formula	symmetry	method	result
orthorhombic CoIr3	Imm2	PBEsol	lattice constant a 2.692 angstrom; lattice parameter b 8.556 angstrom; unit cell dimension c 4.637 angstrom; ρ_calc 19.76 g/cc; ⟨dNN⟩ 2.634 angstrom; shortest nearest-neighbor distance 2.634 angstrom
rhombohedral Ru2Te3	R-3	PBEsol	lattice constant a 6.816 angstrom; unit cell dimension c 16.32 angstrom; ρ_calc 8.876 g/cc; ⟨dNN⟩ 2.618 angstrom; average distance from Ru to its 6 nearest neighbors 2.654 angstrom
rhombohedral NiRuTa2Si2	R3m	r2SCAN	lattice constant a 4.077 angstrom; unit cell dimension c 19.95 angstrom
tetragonal SnPdPt6	P4/mmm	r2SCAN	lattice constant a 3.994 angstrom; unit cell dimension c 7.876 angstrom
orthorhombic SnZr2	Pnma	r2SCAN	lattice constant a 6.002 angstrom; lattice parameter b 4.841 angstrom; unit cell dimension c 9.225 angstrom; ρ_calc 7.462 g/cc; ⟨dNN⟩ 3.007 angstrom; shortest nearest-neighbor distance 3.003 angstrom
monoclinic ZnCu3Au4	C2/m	PBEsol	lattice constant a 5.626 angstrom; lattice parameter b 5.636 angstrom; unit cell dimension c 7.819 angstrom
hexagonal Ni2AsSe2	P6_3/mmc	r2SCAN+D3(BJ)	lattice constant a 3.591 angstrom; unit cell dimension c 14.74 angstrom; ρ_calc 7.068 g/cc; ⟨dNN⟩ 2.373 angstrom; average interlayer spacing 7.370 angstrom
tetragonal AuCo2Zr2	P4/mbm	r2SCAN	lattice constant a 7.002 angstrom; unit cell dimension c 3.255 angstrom; ρ_calc 10.35 g/cc; ⟨dNN⟩ 2.604 angstrom; shortest nearest-neighbor distance 2.569 angstrom